DFT results

At the harmonic transition-state theory on RPBE//rev-vdW-DF2 level, *WBr5 → *WBr4 + *Br on t-WSi2(112) (tetragonal phase, Si-terminated) (remark: the barrier may be too low, as DFT didn't follow the whole path) shows a log10 of the forward rate constant in s⁻¹ (200 °C) of 13.0, a log10 of the forward rate constant in s⁻¹ (300 °C) of 12.9, a log10 of the forward rate constant in s⁻¹ (400 °C) of 12.9 and a log10 of the reaction probability per collision from the gas (300 °C) of 0.0. At the harmonic transition-state theory on RPBE//rev-vdW-DF2 level, MoO(NH)* → MoO* + NH* on the Mo/N-terminated β-Mo2N(001) surface shows a log10 of the forward rate constant in s⁻¹ (200 °C) of -6.2, a log10 of the forward rate constant in s⁻¹ (300 °C) of -2.8, a log10 of the forward rate constant in s⁻¹ (400 °C) of -0.5 and a log10 of the backward rate constant in s⁻¹ (300 °C, per site at unit coverages) of 6.5. According to harmonic transition-state theory on RPBE//rev-vdW-DF2, *MoO(OH)F2 → *MoO2F2 + *H over Mo(110) has a log10 of the forward rate constant in s⁻¹ (200 °C) of 5.8, a log10 of the forward rate constant in s⁻¹ (300 °C) of 7.1, a log10 of the forward rate constant in s⁻¹ (400 °C) of 8.1 and a log10 of the backward rate constant in s⁻¹ (300 °C, per site at unit coverages) of -2.5. According to harmonic transition-state theory on rev-vdW-DF2, Al(N(CH3)2)2 + RhCl(PF3)2 → Al(N(CH3)2)2Cl + Rh(PF3)2 (all species adsorbed, RhAl(110), Al/Rh termination) (remark: this method missed its lab check on barriers; only an estimate, as no saddle converged; further bonds break past the saddle) has a log10 of the forward rate constant in s⁻¹ (200 °C, per site at unit coverages) of 0.7, a log10 of the forward rate constant in s⁻¹ (300 °C, per site at unit coverages) of 2.9, a log10 of the forward rate constant in s⁻¹ (400 °C, per site at unit coverages) of 4.4 and a log10 of the backward rate constant in s⁻¹ (300 °C, per site at unit coverages) of -5.4. According to harmonic transition-state theory on RPBE//rev-vdW-DF2, the reaction cyclo[C(CH3)CH2CH2CHCH]* → MeCpH* + H* on Al/Sc-terminated Al3Sc(111) (MeCpH: 1-methylcyclopentadiene) has a log10 of the forward rate constant in s⁻¹ (200 °C) of 6.4, a log10 of the forward rate constant in s⁻¹ (300 °C) of 7.6, a log10 of the forward rate constant in s⁻¹ (400 °C) of 8.5 and a log10 of the backward rate constant in s⁻¹ (300 °C, per site at unit coverages) of 7.8. At the harmonic transition-state theory on r2SCAN+rVV10//rev-vdW-DF2 level, CCCHCC(a) → CCCCC(a) + H(a) on CoAl(110)-Al/Co (remark: the same calculation in rev-vdW-DF2 missed its lab check on barriers; the slab's lower magnetic state isn't used) shows a log10 of the forward rate constant in s⁻¹ (200 °C) of -3.5, a log10 of the forward rate constant in s⁻¹ (300 °C) of -0.6, a log10 of the forward rate constant in s⁻¹ (400 °C) of 1.5 and a log10 of the backward rate constant in s⁻¹ (300 °C, per site at unit coverages) of 4.4. At the harmonic transition-state theory on rev-vdW-DF2 level, the reaction Al(C2H5)(EtCp)* → Al(C2H5)* + (EtCp)* on Al/Ir-terminated IrAl(110) (remark: this method missed its lab check on barriers) shows a log10 of the forward rate constant in s⁻¹ (200 °C) of 9.4, a log10 of the forward rate constant in s⁻¹ (300 °C) of 10.2, a log10 of the forward rate constant in s⁻¹ (400 °C) of 10.7 and a log10 of the backward rate constant in s⁻¹ (300 °C, per site at unit coverages) of 8.6. According to harmonic transition-state theory on r2SCAN+rVV10//rev-vdW-DF2, the reaction AlH(N(CH3)2)* → AlH* + N(CH3)2* on Al-terminated γ-TiAl(110) (remark: the same calculation in rev-vdW-DF2 missed its lab check on barriers; the slab's lower magnetic state isn't used) has a log10 of the forward rate constant in s⁻¹ (200 °C) of 4.6, a log10 of the forward rate constant in s⁻¹ (300 °C) of 6.2, a log10 of the forward rate constant in s⁻¹ (400 °C) of 7.2 and a log10 of the backward rate constant in s⁻¹ (300 °C, per site at unit coverages) of 8.2. According to harmonic transition-state theory on RPBE//rev-vdW-DF2, the reaction Ru(acac)(CO)* → Ru(CO)* + acac* on Ru/Si-terminated CsCl-type RuSi(110) (acac: acetylacetonate) has a log10 of the forward rate constant in s⁻¹ (200 °C) of 4.9, a log10 of the forward rate constant in s⁻¹ (300 °C) of 6.4, a log10 of the forward rate constant in s⁻¹ (400 °C) of 7.5 and a log10 of the backward rate constant in s⁻¹ (300 °C, per site at unit coverages) of 13.1. At the harmonic transition-state theory on r2SCAN+rVV10//rev-vdW-DF2 level, the reaction Ta(C2H5)Cl4* + H* → TaCl4* + C2H6* on Al-terminated Al3Ta(110) (remark: the same calculation in rev-vdW-DF2 missed its lab check on barriers; a lower minimum lies just before the saddle) shows a log10 of the forward rate constant in s⁻¹ (200 °C, per site at unit coverages) of 8.5, a log10 of the forward rate constant in s⁻¹ (300 °C, per site at unit coverages) of 9.3 and a log10 of the forward rate constant in s⁻¹ (400 °C, per site at unit coverages) of 9.8. At the harmonic transition-state theory on rev-vdW-DF2 level, the reaction SiBrN(CH3)2* → SiN(CH3)2* + Br* on Si-terminated tetragonal MoSi2(112) (remark: this method missed its lab check on barriers) shows a log10 of the forward rate constant in s⁻¹ (200 °C) of 9.7, a log10 of the forward rate constant in s⁻¹ (300 °C) of 10.2, a log10 of the forward rate constant in s⁻¹ (400 °C) of 10.5 and a log10 of the backward rate constant in s⁻¹ (300 °C, per site at unit coverages) of 8.6. According to harmonic transition-state theory on RPBE//rev-vdW-DF2, the reaction Al(CH3CH(CH2)CH3)* → Al* + CH3CH(CH2)CH3* on Al-terminated Al3Ti(110) has a log10 of the forward rate constant in s⁻¹ (200 °C) of -0.2, a log10 of the forward rate constant in s⁻¹ (300 °C) of 2.1, a log10 of the forward rate constant in s⁻¹ (400 °C) of 3.7 and a log10 of the backward rate constant in s⁻¹ (300 °C, per site at unit coverages) of 6.4. At the harmonic transition-state theory on optB88-vdW//rev-vdW-DF2 level, the reaction HF* + O* → OH* + F* on Al-terminated θ-CuAl2(001) (remark: the same calculation in rev-vdW-DF2 missed its lab check on barriers; a lower minimum lies just before the saddle) shows a log10 of the forward rate constant in s⁻¹ (200 °C, per site at unit coverages) of 7.0, a log10 of the forward rate constant in s⁻¹ (300 °C, per site at unit coverages) of 7.9 and a log10 of the forward rate constant in s⁻¹ (400 °C, per site at unit coverages) of 8.5. At the harmonic transition-state theory on optB88-vdW//rev-vdW-DF2 level, splitting of Ru(C2H4)F4* into co-products RuF4* and C2H4* on the (0001) face of ruthenium (remark: the same calculation in rev-vdW-DF2 missed its lab check on barriers) shows a log10 of the forward rate constant in s⁻¹ (200 °C) of 4.7, a log10 of the forward rate constant in s⁻¹ (300 °C) of 6.1, a log10 of the forward rate constant in s⁻¹ (400 °C) of 7.0 and a log10 of the backward rate constant in s⁻¹ (300 °C, per site at unit coverages) of 4.3. According to harmonic transition-state theory on optB88-vdW//rev-vdW-DF2, *Ti(CH3)2 + *H → *Ti(CH3) + *CH4 over Si-terminated TiSi(210) (cell axes b < c < a) (remark: the same calculation in rev-vdW-DF2 missed its lab check on barriers; the saddle is only one stage's, and another may be higher; a lower minimum lies just before the saddle; DFT didn't follow the whole path) has a log10 of the forward rate constant in s⁻¹ (200 °C, per site at unit coverages) of 4.8, a log10 of the forward rate constant in s⁻¹ (300 °C, per site at unit coverages) of 6.3 and a log10 of the forward rate constant in s⁻¹ (400 °C, per site at unit coverages) of 7.3. According to harmonic transition-state theory on optB88-vdW//rev-vdW-DF2, the reaction Rh(CH2CHCH2)(CH2CHCH)* → Rh(CH2CHCH2)* + CH2CHCH* on Rh(211) (remark: the same calculation in rev-vdW-DF2 missed its lab check on barriers; the saddle has no imaginary mode on a rigid slab) has a log10 of the forward rate constant in s⁻¹ (200 °C) of 10.4, a log10 of the forward rate constant in s⁻¹ (300 °C) of 10.8, a log10 of the forward rate constant in s⁻¹ (400 °C) of 11.1 and a log10 of the backward rate constant in s⁻¹ (300 °C, per site at unit coverages) of 10.2. At the harmonic transition-state theory on rev-vdW-DF2 level, the reaction ring-C6* → chain-C6* on Si-terminated C54-TiSi2(111) (chain-C6: a chain of bare carbon atoms, ring-C6: a ring of bare carbon atoms) (remark: this method missed its lab check on barriers; the surface itself rearranges) shows a log10 of the forward rate constant in s⁻¹ (200 °C) of 2.7, a log10 of the forward rate constant in s⁻¹ (300 °C) of 4.6, a log10 of the forward rate constant in s⁻¹ (400 °C) of 6.0 and a log10 of the backward rate constant in s⁻¹ (300 °C) of -3.7. According to harmonic transition-state theory on RPBE//rev-vdW-DF2, the reaction Ir(EtCp)* → Ir* + (EtCp)* on Ir(211) (remark: the saddle has no imaginary mode on a rigid slab; the barrier may be too low, as DFT didn't follow the whole path; a much lower path may exist) has a log10 of the forward rate constant in s⁻¹ (200 °C) of -1.0, a log10 of the forward rate constant in s⁻¹ (300 °C) of 1.5, a log10 of the forward rate constant in s⁻¹ (400 °C) of 3.3 and a log10 of the backward rate constant in s⁻¹ (300 °C, per site at unit coverages) of 1.8. At the harmonic transition-state theory on rev-vdW-DF2 level, breakdown of H2 already adsorbed on mixed aluminum/nickel-terminated NiAl(110) into 2 adsorbed hydrogen atoms (remark: this method missed its lab check on barriers; DFT didn't follow the whole path) shows a log10 of the forward rate constant in s⁻¹ (200 °C) of 8.8, a log10 of the forward rate constant in s⁻¹ (300 °C) of 9.0, a log10 of the forward rate constant in s⁻¹ (400 °C) of 9.2, a log10 of the backward rate constant in s⁻¹ (300 °C, per site at unit coverages) of 6.9 and a log10 of the reaction probability per collision from the gas (300 °C) of -2.7. According to harmonic transition-state theory on RPBE//rev-vdW-DF2, the reaction CNH2* → NH2* + C* on Co/Si-terminated CoSi(100) has a log10 of the forward rate constant in s⁻¹ (200 °C) of -3.8, a log10 of the forward rate constant in s⁻¹ (300 °C) of -0.9 and a log10 of the forward rate constant in s⁻¹ (400 °C) of 1.1. According to harmonic transition-state theory on optB88-vdW//rev-vdW-DF2, the reaction SiCl2* → SiCl* + Cl* on Ni/Si-terminated NiSi(111) (remark: the same calculation in rev-vdW-DF2 missed its lab check on barriers) has a log10 of the forward rate constant in s⁻¹ (200 °C) of 7.5, a log10 of the forward rate constant in s⁻¹ (300 °C) of 8.3, a log10 of the forward rate constant in s⁻¹ (400 °C) of 8.9, a log10 of the backward rate constant in s⁻¹ (300 °C, per site at unit coverages) of 1.8 and a log10 of the reaction probability per collision from the gas (300 °C) of 0.0. According to harmonic transition-state theory on RPBE//rev-vdW-DF2, the CH3OH* → CH2OH* + H* step on the Si-terminated PtSi(011) slab (axes b < a < c) has a log10 of the forward rate constant in s⁻¹ (200 °C) of -0.4, a log10 of the forward rate constant in s⁻¹ (300 °C) of 2.0, a log10 of the forward rate constant in s⁻¹ (400 °C) of 3.7, a log10 of the backward rate constant in s⁻¹ (300 °C, per site at unit coverages) of -3.9 and a log10 of the reaction probability per collision from the gas (300 °C) of -12.7. At the harmonic transition-state theory on r2SCAN+rVV10//rev-vdW-DF2 level, splitting of chemisorbed CHNH2 into adsorbed CNH2 and a hydrogen adatom on Si-terminated NiSi2(111) (remark: the same calculation in rev-vdW-DF2 missed its lab check on barriers) shows a log10 of the forward rate constant in s⁻¹ (200 °C) of -3.0, a log10 of the forward rate constant in s⁻¹ (300 °C) of -0.2, a log10 of the forward rate constant in s⁻¹ (400 °C) of 1.7 and a log10 of the backward rate constant in s⁻¹ (300 °C, per site at unit coverages) of 6.5. At the harmonic transition-state theory on RPBE//rev-vdW-DF2 level, splitting of chemisorbed SiCl3CH3 into adsorbed SiCl2CH3 and a chlorine adatom on Si-terminated CoSi2(111) (remark: the reactant is unbound in this method, so this means little) shows a log10 of the forward rate constant in s⁻¹ (200 °C) of -2.7, a log10 of the forward rate constant in s⁻¹ (300 °C) of -0.2 and a log10 of the forward rate constant in s⁻¹ (400 °C) of 1.7. According to harmonic transition-state theory on rev-vdW-DF2, cyclo[CH2CH2CHCHCH]* → CpH* + H* on W(110) (remark: this method missed its lab check on barriers) has a log10 of the forward rate constant in s⁻¹ (200 °C) of 12.1, a log10 of the forward rate constant in s⁻¹ (300 °C) of 12.3, a log10 of the forward rate constant in s⁻¹ (400 °C) of 12.4 and a log10 of the backward rate constant in s⁻¹ (300 °C, per site at unit coverages) of 6.1. According to harmonic transition-state theory on r2SCAN+rVV10//rev-vdW-DF2, the reaction CH2CH* → CH2C* + H* on Pt(111) (remark: the same calculation in rev-vdW-DF2 missed its lab check on barriers) has a log10 of the forward rate constant in s⁻¹ (200 °C) of 10.3, a log10 of the forward rate constant in s⁻¹ (300 °C) of 10.8, a log10 of the forward rate constant in s⁻¹ (400 °C) of 11.2 and a log10 of the backward rate constant in s⁻¹ (300 °C, per site at unit coverages) of 5.9. At the harmonic transition-state theory on r2SCAN+rVV10//rev-vdW-DF2 level, the reaction Ta(N(CH3)2)2(NH2)* + H* → Ta(N(CH3)2)(NH2)* + HN(CH3)2* on N-terminated ε-TaN(10-11) (remark: the same calculation in rev-vdW-DF2 missed its lab check on barriers; the saddle is only one stage's, and another may be higher; DFT didn't follow the whole path) shows a log10 of the forward rate constant in s⁻¹ (200 °C, per site at unit coverages) of -14.0, a log10 of the forward rate constant in s⁻¹ (300 °C, per site at unit coverages) of -9.2, a log10 of the forward rate constant in s⁻¹ (400 °C, per site at unit coverages) of -5.7 and a log10 of the backward rate constant in s⁻¹ (300 °C, per site at unit coverages) of -2.8. At the harmonic transition-state theory on rev-vdW-DF2 level, SiHN(CH3)2* → N(CH3)2* + SiH* on Si-terminated NbSi2(10-12) (remark: this method missed its lab check on barriers; the barrier may be too low, as DFT didn't follow the whole path) shows a log10 of the forward rate constant in s⁻¹ (200 °C) of 10.0, a log10 of the forward rate constant in s⁻¹ (300 °C) of 10.6, a log10 of the forward rate constant in s⁻¹ (400 °C) of 10.9 and a log10 of the backward rate constant in s⁻¹ (300 °C, per site at unit coverages) of 6.9. At the harmonic transition-state theory on RPBE//rev-vdW-DF2 level, the reaction Ta(Cp)* → Ta(cyclo[CCHCHCHCH])* + H* on Si-terminated TaSi2(10-12) shows a log10 of the forward rate constant in s⁻¹ (200 °C) of -6.4, a log10 of the forward rate constant in s⁻¹ (300 °C) of -3.1, a log10 of the forward rate constant in s⁻¹ (400 °C) of -0.8 and a log10 of the backward rate constant in s⁻¹ (300 °C, per site at unit coverages) of 0.5. At the harmonic transition-state theory on r2SCAN+rVV10//rev-vdW-DF2 level, *CoCl2 → *CoCl + *Cl over Co(0001) (remark: the same calculation in rev-vdW-DF2 missed its lab check on barriers; it probably has a faster way to split) shows a log10 of the forward rate constant in s⁻¹ (200 °C) of 11.5, a log10 of the forward rate constant in s⁻¹ (300 °C) of 11.7, a log10 of the forward rate constant in s⁻¹ (400 °C) of 11.8, a log10 of the backward rate constant in s⁻¹ (300 °C, per site at unit coverages) of 10.0 and a log10 of the reaction probability per collision from the gas (300 °C) of 0.0. At the harmonic transition-state theory on rev-vdW-DF2 level, the surface reaction Rh(CH2CHCH)(CO)2(a) → Rh(CO)2(a) + CH2CHCH(a) on Si-terminated MnP-structured RhSi(011) (axes b < a < c) (remark: this method missed its lab check on barriers) shows a log10 of the forward rate constant in s⁻¹ (200 °C) of 12.7, a log10 of the forward rate constant in s⁻¹ (300 °C) of 12.7, a log10 of the forward rate constant in s⁻¹ (400 °C) of 12.8 and a log10 of the backward rate constant in s⁻¹ (300 °C, per site at unit coverages) of 9.0. At the harmonic transition-state theory on RPBE//rev-vdW-DF2 level, the reaction Mo((CH3)3CN)2(N(CH3)2)* → Mo((CH3)3CN)2* + N(CH3)2* on Si-terminated Mo3Si(110) shows a log10 of the forward rate constant in s⁻¹ (200 °C) of 4.0, a log10 of the forward rate constant in s⁻¹ (300 °C) of 5.5, a log10 of the forward rate constant in s⁻¹ (400 °C) of 6.6 and a log10 of the backward rate constant in s⁻¹ (300 °C, per site at unit coverages) of 0.2.